{"compound": "L10 CoNi(110) surface", "system": "film 10.3 angstroms in thickness", "method": "TM", "near-Fermi-level density of states (DOS, window half-width ≈ 0.2 eV) [states/eV per atom]": 0.964, "spin polarization P close to the Fermi level [%]": -69.75, "largest atomic spin magnetic moment [μ_B]": 1.999}
{"compound": "EuZn2Sn2(100) surface", "space_group": "P4/nmm", "system": "film 6.8 angstroms in thickness", "method": "DFT-PBEsol", "remark": "doubtful", "near-Fermi-level density of states (DOS, window half-width ≈ 0.2 eV) [states/eV per atom]": 1.079}